Simulation summary

r²SCAN+rVV10 run on C₉H₁₅N₃O₆S (#2) finished: number of electrons in occupied 2p states per C atom = 2.5, mean energy of the filled carbon 2p states measured from the valence band edge = -5.80 eV, number of electrons in occupied 1s states per H atom = 0.5, mean energy of the filled hydrogen 1s states measured from the valence band edge = -7.19 eV, number of electrons in occupied 2p states per O atom = 4.8, mean energy of the filled oxygen 2p states measured from the valence band edge = -3.37 eV
r²SCAN+rVV10 run on Y2GeAt2 (R-3m) finished: number of electrons in occupied 6p states per At atom = 5.2, mean energy of the filled astatine 6p states measured from the valence band edge = -3.15 eV
r²SCAN run on AcCoN3 (C2/m) finished: number of electrons in occupied 3d states per Co atom = 7.5, mean energy of the filled cobalt 3d states measured from the valence band edge = -2.06 eV, number of electrons in occupied 6d states per Ac atom = 1.4, mean energy of the filled actinium 6d states measured from the valence band edge = -3.38 eV, number of electrons in occupied 5f states per Ac atom = 0.4, mean energy of the filled actinium 5f states measured from the valence band edge = -3.23 eV
r²SCAN+rVV10 run on Fr2In2As2O (C2/m) finished: number of electrons in occupied 5s states per In atom = 1.0, mean energy of the filled indium 5s states measured from the valence band edge = -5.21 eV, number of electrons in occupied 5p states per In atom = 1.5, mean energy of the filled indium 5p states measured from the valence band edge = -4.06 eV, number of electrons in occupied 4s states per As atom = 1.6, mean energy of the filled arsenic 4s states measured from the valence band edge = -9.56 eV
r²SCAN run on Sr3P2O2S6 (P-3m1) finished: number of electrons in occupied 3p states per P atom = 1.5, mean energy of the filled phosphorus 3p states measured from the valence band edge = -5.33 eV, number of electrons in occupied 2p states per O atom = 5.0, mean energy of the filled oxygen 2p states measured from the valence band edge = -3.98 eV, number of electrons in occupied 3p states per S atom = 4.8, mean energy of the filled sulfur 3p states measured from the valence band edge = -2.30 eV
r²SCAN run on K₄ZrO₄ (#2) finished: number of electrons in occupied 3p states per K atom = 6.0, mean energy of the filled potassium 3p states measured from the valence band edge = -12.18 eV, number of electrons in occupied 4d states per Zr atom = 2.1, mean energy of the filled zirconium 4d states measured from the valence band edge = -1.43 eV, number of electrons in occupied 2p states per O atom = 5.1, mean energy of the filled oxygen 2p states measured from the valence band edge = -0.75 eV
r²SCAN run on Zr3Ni3Ga8 (C2/m) finished: number of electrons in occupied 4d states per Zr atom = 3.1, EF-referenced center of mass of the occupied Zr 4d partial DOS = -2.41 eV, number of electrons in occupied 3d states per Ni atom = 8.9, EF-referenced center of mass of the occupied Ni 3d partial DOS = -2.11 eV, number of electrons in occupied 4s states per Ga atom = 1.0, EF-referenced center of mass of the occupied Ga 4s partial DOS = -7.23 eV
r²SCAN+rVV10 run on C₆H₁₈Cl₃InO₃S₃ (#2) finished: number of electrons in occupied 2p states per C atom = 3.4, mean energy of the filled carbon 2p states measured from the valence band edge = -4.81 eV, number of electrons in occupied 2p states per O atom = 4.8, mean energy of the filled oxygen 2p states measured from the valence band edge = -3.01 eV, number of electrons in occupied 3p states per S atom = 2.7, mean energy of the filled sulfur 3p states measured from the valence band edge = -4.27 eV
r²SCAN run on Hf₃ZrCo₂ (#42) finished: number of electrons in occupied 5d states per Hf atom = 3.1, EF-referenced center of mass of the occupied Hf 5d partial DOS = -1.89 eV, number of electrons in occupied 4d states per Zr atom = 3.1, EF-referenced center of mass of the occupied Zr 4d partial DOS = -1.87 eV, number of electrons in occupied 3d states per Co atom = 7.8, EF-referenced center of mass of the occupied Co 3d partial DOS = -2.16 eV
r²SCAN run on La₃IrAu (#62) finished: number of electrons in occupied 5d states per Au atom = 9.6, EF-referenced center of mass of the occupied Au 5d partial DOS = -4.96 eV
r²SCAN run on Ba₂LaBiO₆ (#87) finished: number of electrons in occupied 6s states per Bi atom = 1.0, mean energy of the filled bismuth 6s states measured from the valence band edge = -7.82 eV, number of electrons in occupied 6p states per Bi atom = 1.1, mean energy of the filled bismuth 6p states measured from the valence band edge = -3.27 eV, number of electrons in occupied 2p states per O atom = 5.0, mean energy of the filled oxygen 2p states measured from the valence band edge = -1.25 eV
r²SCAN+rVV10 run on Ce₃TiSb₅ (#193) finished: number of electrons in occupied 5d states per Ce atom = 2.2, number of electrons in occupied 4f states per Ce atom = 1.2, EF-referenced center of mass of the occupied Ce 4f partial DOS = -0.46 eV, number of electrons in occupied 3d states per Ti atom = 2.9, EF-referenced center of mass of the occupied Ti 3d partial DOS = -1.93 eV, number of electrons in occupied 5s states per Sb atom = 1.5
r²SCAN run on SrCu2OSe (Cmcm) finished: number of electrons in occupied 3d states per Cu atom = 9.8, EF-referenced center of mass of the occupied Cu 3d partial DOS = -2.66 eV, number of electrons in occupied 2p states per O atom = 5.3, EF-referenced center of mass of the occupied O 2p partial DOS = -4.20 eV, number of electrons in occupied 4p states per Se atom = 5.0, EF-referenced center of mass of the occupied Se 4p partial DOS = -4.87 eV
r²SCAN run on HoAuSn (#186) finished: number of electrons in occupied 5d states per Ho atom = 2.2, EF-referenced center of mass of the occupied Ho 5d partial DOS = -3.23 eV, number of electrons in occupied 5d states per Au atom = 9.5, EF-referenced center of mass of the occupied Au 5d partial DOS = -5.77 eV, number of electrons in occupied 5s states per Sn atom = 1.4, EF-referenced center of mass of the occupied Sn 5s partial DOS = -8.41 eV
r²SCAN run on NbCo₂Rh (#123) finished: number of electrons in occupied 4d states per Nb atom = 4.2, EF-referenced center of mass of the occupied Nb 4d partial DOS = -3.30 eV, number of electrons in occupied 3d states per Co atom = 7.8, EF-referenced center of mass of the occupied Co 3d partial DOS = -2.08 eV, number of electrons in occupied 4d states per Rh atom = 8.3, EF-referenced center of mass of the occupied Rh 4d partial DOS = -3.27 eV
r²SCAN+U run on CeMoBO₆ (#14) finished: number of electrons in occupied 2p states per B atom = 1.1, mean energy of the filled boron 2p states measured from the valence band edge = -7.64 eV, number of electrons in occupied 2p states per O atom = 4.8, mean energy of the filled oxygen 2p states measured from the valence band edge = -4.69 eV
r²SCAN run on Rb2Zn(SO4)2·6H2O (P21/c) finished: number of electrons in occupied 4p states per Rb atom = 6.0, mean energy of the filled rubidium 4p states measured from the valence band edge = -8.21 eV, number of electrons in occupied 3d states per Zn atom = 10, mean energy of the filled zinc 3d states measured from the valence band edge = -3.35 eV, number of electrons in occupied 1s states per H atom = 0.4, mean energy of the filled hydrogen 1s states measured from the valence band edge = -6.90 eV
r²SCAN run on Ti₂NiPtAl₂ (#187) finished: number of electrons in occupied 3d states per Ti atom = 2.9, EF-referenced center of mass of the occupied Ti 3d partial DOS = -1.97 eV, number of electrons in occupied 3d states per Ni atom = 8.8, EF-referenced center of mass of the occupied Ni 3d partial DOS = -2.17 eV, number of electrons in occupied 5d states per Pt atom = 9.0, EF-referenced center of mass of the occupied Pt 5d partial DOS = -4.39 eV
r²SCAN run on CaLa5In6 (Cmmm) finished: number of electrons in occupied 5p states per In atom = 2.1, EF-referenced center of mass of the occupied In 5p partial DOS = -1.49 eV
r²SCAN run on PbHfS3 (Pnma) finished: number of electrons in occupied 6s states per Pb atom = 1.9, mean energy of the filled lead 6s states measured from the valence band edge = -6.69 eV, number of electrons in occupied 6p states per Pb atom = 1.5, number of electrons in occupied 5d states per Hf atom = 2.5, number of electrons in occupied 3p states per S atom = 4.7, mean energy of the filled sulfur 3p states measured from the valence band edge = -2.24 eV
r²SCAN run on TaMnIrPt (Pmmm) finished: number of electrons in occupied 5d states per Pt atom = 8.9, EF-referenced center of mass of the occupied Pt 5d partial DOS = -4.41 eV
r²SCAN run on Y₂NiSn₄ (#38) finished: number of electrons in occupied 5p states per Sn atom = 2.8, EF-referenced center of mass of the occupied Sn 5p partial DOS = -3.00 eV
r²SCAN run on Sc₂IrZn (#123) finished: number of electrons in occupied 3d states per Sc atom = 2.0, EF-referenced center of mass of the occupied Sc 3d partial DOS = -2.35 eV, number of electrons in occupied 5d states per Ir atom = 8.1, EF-referenced center of mass of the occupied Ir 5d partial DOS = -3.19 eV, number of electrons in occupied 3d states per Zn atom = 9.9, EF-referenced center of mass of the occupied Zn 3d partial DOS = -7.29 eV
r²SCAN run on La₂RuAuIn (#11) finished: number of electrons in occupied 5d states per Au atom = 9.6, EF-referenced center of mass of the occupied Au 5d partial DOS = -4.77 eV, number of electrons in occupied 5s states per In atom = 1.2, EF-referenced center of mass of the occupied In 5s partial DOS = -5.53 eV, number of electrons in occupied 5p states per In atom = 2.1, EF-referenced center of mass of the occupied In 5p partial DOS = -2.52 eV
r²SCAN+rVV10 run on C₁₀H₈BrNO₂ (#2) finished: number of electrons in occupied 2p states per C atom = 2.7, mean energy of the filled carbon 2p states measured from the valence band edge = -5.59 eV, number of electrons in occupied 1s states per H atom = 0.6, mean energy of the filled hydrogen 1s states measured from the valence band edge = -6.99 eV, number of electrons in occupied 2p states per O atom = 4.6, mean energy of the filled oxygen 2p states measured from the valence band edge = -5.76 eV
r²SCAN run on ScCuSi (#186) finished: number of electrons in occupied 3d states per Sc atom = 2.0, EF-referenced center of mass of the occupied Sc 3d partial DOS = -2.64 eV, number of electrons in occupied 3d states per Cu atom = 9.7, EF-referenced center of mass of the occupied Cu 3d partial DOS = -3.98 eV, number of electrons in occupied 3p states per Si atom = 3.5, EF-referenced center of mass of the occupied Si 3p partial DOS = -3.24 eV
r²SCAN run on HgZn₂S₃ (#43) finished: number of electrons in occupied 5d states per Hg atom = 10, mean energy of the filled mercury 5d states measured from the valence band edge = -6.30 eV, number of electrons in occupied 3d states per Zn atom = 10, mean energy of the filled zinc 3d states measured from the valence band edge = -6.25 eV, number of electrons in occupied 3p states per S atom = 5.2, mean energy of the filled sulfur 3p states measured from the valence band edge = -2.66 eV
r²SCAN run on PdPtSi₂ (#11) finished: number of electrons in occupied 4d states per Pd atom = 9.2, EF-referenced center of mass of the occupied Pd 4d partial DOS = -4.67 eV, number of electrons in occupied 5d states per Pt atom = 8.9, EF-referenced center of mass of the occupied Pt 5d partial DOS = -5.09 eV, number of electrons in occupied 3p states per Si atom = 2.7, EF-referenced center of mass of the occupied Si 3p partial DOS = -4.88 eV
r²SCAN run on Ca₂YAl (#99) finished: number of electrons in occupied 4d states per Y atom = 2.2, EF-referenced center of mass of the occupied Y 4d partial DOS = -1.22 eV, number of electrons in occupied 3p states per Al atom = 2.6, EF-referenced center of mass of the occupied Al 3p partial DOS = -1.65 eV
r²SCAN+rVV10 run on BaRuInP (#129) finished: number of electrons in occupied 5p states per In atom = 2.2, EF-referenced center of mass of the occupied In 5p partial DOS = -2.57 eV, number of electrons in occupied 3p states per P atom = 3.8, EF-referenced center of mass of the occupied P 3p partial DOS = -4.34 eV
r²SCAN+rVV10 run on C₁₂H₉NO₄S₂ (#2) finished: number of electrons in occupied 2p states per N atom = 4.0, mean energy of the filled nitrogen 2p states measured from the valence band edge = -4.69 eV, number of electrons in occupied 3p states per S atom = 1.7, mean energy of the filled sulfur 3p states measured from the valence band edge = -6.90 eV
r²SCAN run on Ca₆Pt₃Ag (#11) finished: number of electrons in occupied 5d states per Pt atom = 9.5, EF-referenced center of mass of the occupied Pt 5d partial DOS = -2.91 eV, number of electrons in occupied 4d states per Ag atom = 9.9, EF-referenced center of mass of the occupied Ag 4d partial DOS = -5.27 eV